α-Zr (P63/mmc), no spin
functional: r²SCAN
calculated density: 6.44 g/cm3
cohesive energy: 5.67 eV atom⁻¹
electronic DOS g(E_F): 0.766 per eV per atom
expt.: Zr (P63/mmc): cohesive energy 6.31 eV per atom (heat of atomization); Zr (α, hcp, P63/mmc): density 6.52 g/cm³ (293 K)

cubic Ni2GaSi3 (Pn-3m), interstitial H atom
functional: r²SCAN
binding energy of a single interstitial H atom: -1.27 eV
volume change on inserting one H atom: 3.7 Å³
change in total magnetic moment of the cell on adding one H atom: 0.00 μB

monoclinic BaLaAsO (P21/c)
functional: HSE06+D3
net spin moment: 0.00 Bohr magnetons per atom

tetragonal TlSe2 (I4/mcm)
functional: r2SCAN+rVV10
remark: with most of the surface rearranged
weighted surface energy γ̄ (Wulff shape): 0.29 J/m²
Wulff shape flatness: 1
particle elongation (Gibbs–Wulff construction): 1.09
sphericity of the Wulff shape: 0.92
energy of formation for a particle 5 nanometres in size: -0.144 eV atom⁻¹

KTh2Sb3 (P-3m1)
functional: r2SCAN+rVV10
volume: 36.0 Å³ per atom

InGaAs2 (I-42d), temperature: 300
functional: Boltzmann equation in PET-MAD, on a structure that the potential relaxed and DFT didn't
relative coherence contribution to the lattice thermal conductivity at room temperature (BTE, machine-learned potential): 1.09 %
Γ_4ph/Γ_total of heat-carrying modes (300 K, BTE, ML potential): 10.3 %
Λ at κ_cum/κ_L = 0.5 (MLP-based phonon BTE, 300 K): 232.2 nm
a-axis lattice thermal conductivity at room temperature (BTE, machine-learned potential): 16.09 W m⁻¹ K⁻¹
MLIP-BTE κ_l ∥ b at room temperature: 16.09 W m⁻¹ K⁻¹
κ_L along c at room temperature (MLIP-BTE): 14.60 W m⁻¹ K⁻¹
expt.: In0.5Ga0.5As (alloy, F-43m): thermal conductivity 0.05 W/(cm K) (polycrystal, lattice part, minimum of the alloy series)

tetragonal CaAu3Ga4 (P4/mmm)
functional: r2SCAN+rVV10
ΔH_f: -0.44 eV atom⁻¹

SrSc3S4 (R-3m)
functional: r²SCAN
ΔH_f: -2.15 eV atom⁻¹

cubic Na4CaCr3O12 (Ia-3)
functional: r²SCAN
ΔH_f: -2.18 eV atom⁻¹

In8Ga6AlMoF32 (P-1)
functional: r²SCAN
remark: the magnetic order is undecided
largest local moment: 1.69 μB
magnetization: 0.05 T
energy gain of the FM state over the most stable alternative spin configuration: 0.0 meV per magnetic atom

tetragonal SrThSc2IrGeN (P4/nmm), (001) face
functional: r²SCAN
E_vac − E_F: 1.79 eV

orthorhombic Mo2P (Pnma), (013) face
functional: r²SCAN
γ_surf: 1.79 J/m²

trigonal Ni5Cr2O8 (P-3)
functional: r²SCAN
volume: 9.3 Å³ per atom

orthorhombic Rb4KCuO3 (Immm)
functional: r2SCAN+rVV10
net spin moment: 0.00 Bohr magnetons per atom

tetragonal MgZnSiO4 (P4122)
functional: HSE
theoretical bandgap: 5.77 eV

rhombohedral Ge2TeI2 (R-3m)
functional: HSE
theoretical E_g^dir: 1.65 eV